According to rev-vdW-DF2, an ordered monolayer of the carboxylic acid C7H5F9O2 (R-COOH → RCOO* + ½ H2, R = 1H,1H,2H,2H-perfluorohexyl) on bare Co(0001) substrate (surface density 3.17 molecules per nm², 1 in each cell) (remark: this kind of calculation missed its lab check; such tilts were far too large) has a tilt of the tails from the surface normal of 50 degrees.
According to rev-vdW-DF2, an ordered monolayer of the carboxylic acid C7H6O2 (R-COOH → RCOO* + ½ H2, R = phenyl) on bare Pt(111) substrate (surface density 3.75 molecules per nm², 1 in each cell) (remark: this kind of calculation missed its lab check; such tilts were far too large) has a tilt of the tails from the surface normal of 10 degrees.